First-principles data

Calculations on a neutral lutetium-on-radium antisite defect in cubic Ra2LuMoO6 [#225] (40-atom cell) with SOGGA yield a density of states N(E) averaged over approximately E_F ± 0.4 eV of 0.423 states/eV per atom. Calculations on the (11-20) hexagonal Mn4AlC2As surface [#187] (5.8 Å film) with r2SCAN yield a magnetic moment per atom of 1.39 μB per atom. With LDA, we obtain for the (10-10) trigonal NiAl5 surface [#164] (7.3 Å film) (remark: doubtful: it includes the strain energy of another functional's geometry) a surface energy per unit area of 1.20 J m-2. Calculations on the (101) tetragonal Ca3Ga2O6 surface [#139] (7.4 Å film) with HSE12 yield an E_vac − E_CBM of 2.63 eV.